At the DD-RSH-CAM level, a Na substitutional on Al in AlInP2 [P-4m2] shows a distance from the Na atom to its nearest neighbour, P (charge -1) of 2.63 Å, a displacement of the Na atom from the lattice site (charge -1) of 0.23 Å, a distance from the Na atom to its nearest neighbour, P (charge -2) of 2.61 Å and a displacement of the Na atom from the lattice site (charge -2) of 0.03 Å.